Simulation summary

NbPt2 (Immm) was studied in LAK, where its density of electronic states g(E) within roughly 0.2 eV on either side of the Fermi level equals 0.517 states/eV per atom and its average electron speed at the Fermi level equals 6.497 10⁵ m/s.
tetragonal Pd2B (I4/mcm) was studied in PBEsol+SOC, where its density of electronic states g(E) within roughly 0.4 eV on either side of the Fermi level equals 0.394 states/eV per atom.